Calculated properties

the reaction AlH3(N(CH3)3)* → AlH3* + N(CH3)3* on Al-terminated Al3Ti(110) precovered with 3.6 N(CH3)2 per nm², 1.4 nm² cell by RPBE//rev-vdW-DF2 (remark: getting through the layer probably has a higher barrier; no saddle, as the path falls straight to the products) → peak energy of the proposed reaction pathway with respect to the gaseous reactant 0.72 eV
reaction Al(CH3CH(CH2)CH3)2(hfac)* → Al(CH3CH(CH2)CH3)(hfac)* + CH3CH(CH2)CH3* on Al/Cu-terminated θ-CuAl2(101), hfac: hexafluoroacetylacetonate by RPBE//rev-vdW-DF2 (remark: the barrier may be far too high, as the top wasn't joined to the reactant; no saddle, as the path falls straight to the products; further bonds break past the saddle) → peak energy of the proposed reaction pathway with respect to the gaseous reactant 0.78 eV
fragmentation of surface-bound Al(C2H5)3 into Al(C2H5)2 and C2H5 adsorbates on Al-terminated Al3Ta(110) after preadsorption of 17.9 × 10¹⁴ Ta atoms/cm², slab cell with a surface area of 1.4 nm² by RPBE//rev-vdW-DF2 (remark: no saddle, as the path falls straight to the products; the top lies below the separated reactants or products) → peak energy of the proposed reaction pathway with respect to the gaseous reactant -1.63 eV
breakdown of Mo(C6H6)2* into Mo(C6H6)* and C6H6* on an Mo(321) surface carrying a preadsorbed O layer of 10.8 atoms per nm², slab cell with a surface area of 1.67 nm² by rev-vdW-DF2 (remark: this method missed its lab check on clean surfaces' barriers; the barrier may be far too high, as the top wasn't joined to the reactant; no saddle, as the path falls straight to the products) → peak energy of the proposed reaction pathway with respect to the gaseous reactant 0.81 eV
elementary step RhCl3* → RhCl2* + Cl* on Al-covered Rh(111) with 11.9 preadsorbed Al atoms per nm², slab cell with a surface area of 1.01 nm² by optB88-vdW//rev-vdW-DF2 (remark: the same calculation in rev-vdW-DF2 missed its lab check on clean surfaces' barriers; the search may have missed a lower arrangement of the layer; no saddle, as the path falls straight to the products; a reactant or product has no intact minimum) → peak energy of the proposed reaction pathway with respect to the gaseous reactant -2.83 eV
elementary step *SiHI3 → *SiI3 + *H on the Ni/Si-terminated (010) facet of NiSi in the cell setting with b < a < c by optB88-vdW//rev-vdW-DF2 (remark: the same calculation in rev-vdW-DF2 missed its lab check; no saddle was found on the path; a reactant or product has no intact minimum) → peak energy of the proposed reaction pathway with respect to the gaseous reactant -2.12 eV
Ir(acac)(CO)2* = Ir(CO)2* + acac* on Ir(111) (Al precoverage 11.2 nm⁻²), 1.61 nm² cell, acac: acetylacetonate by optB88-vdW//rev-vdW-DF2 (remark: the same calculation in rev-vdW-DF2 missed its lab check on clean surfaces' barriers; the surface itself rearranges; the layer rearranges into a higher form than its reference, and a lower one may exist; the search may have missed a lower arrangement of the layer; no saddle was found on the path) → peak energy of the proposed reaction pathway with respect to the gaseous reactant -4.05 eV
dissociation of adsorbed Al(CH3)3 into adsorbed Al(CH3)2 and CH3 on the Al/Ir-terminated IrAl(110) surface already bearing 7.8 CH3 per nm², slab cell with a surface area of 1.02 nm² by rev-vdW-DF2 (remark: this method missed its lab check on clean surfaces' barriers; the surface itself rearranges; the layer rearranges into a higher form than its reference, and a lower one may exist; getting through the layer probably has a higher barrier; no saddle was found on the path) → peak energy of the proposed reaction pathway with respect to the gaseous reactant 1.23 eV
H transfer to the surface (Si3H8* → SiH3SiH2SiH2* + H*) on the Si-terminated NbSi2(10-12) slab with a preadsorbed Cl layer of 9.1 atoms nm⁻², slab cell with a surface area of 1.53 nm² by RPBE//rev-vdW-DF2 (remark: the layer has a lower arrangement that the search missed; the surface itself rearranges; the layer rearranges into a higher form than its reference, and a lower one may exist; the search may have missed a lower arrangement of the layer; may include a further rebuilding of the surface; the barrier may be far too high, as the top wasn't joined to the reactant; getting through the layer probably has a higher barrier; no saddle, as the path falls straight to the products; further bonds break past the saddle) → peak energy of the proposed reaction pathway with respect to the gaseous reactant 1.91 eV
Al–CH3CH(CH2)CH3 bond scission in adsorbed Al(CH3CH(CH2)CH3)2(EtCp) giving Al(CH3CH(CH2)CH3)(EtCp)* + CH3CH(CH2)CH3* on NiAl(100) with Al termination by RPBE//rev-vdW-DF2 (remark: no saddle was found on the path) → peak energy of the proposed reaction pathway with respect to the gaseous reactant -0.46 eV
reaction RuCl2(CO)3* → RuCl(CO)3* + Cl* on Al-terminated RuAl(100) precovered with 1.9 CH3CH(CH2)CH3 per nm², slab cell with a surface area of 1.07 nm² by RPBE//rev-vdW-DF2 (remark: no saddle was found on the path) → peak energy of the proposed reaction pathway with respect to the gaseous reactant -2.49 eV
the reaction SiFI3* → SiFI2* + I* on Si-terminated HfSi(210) (axes b < c < a) by optB88-vdW//rev-vdW-DF2 (remark: the same calculation in rev-vdW-DF2 missed its lab check; it probably has a faster way to split; no saddle, as the path falls straight to the products) → peak energy of the proposed reaction pathway with respect to the gaseous reactant -2.78 eV
reaction Co(iPr-dad)2* → Co(iPr-dad)* + iPr-dad* on Co/Si-terminated CoSi(100) precovered with 2.6 CH3 per nm², 1.56 nm² cell, iPr-dad: 1,4-diisopropyl-1,4-diazabutadiene by RPBE//rev-vdW-DF2 (remark: any barrier to entering the layer is left out; no saddle, and the path may rise further) → peak energy of the proposed reaction pathway with respect to the gaseous reactant 3.03 eV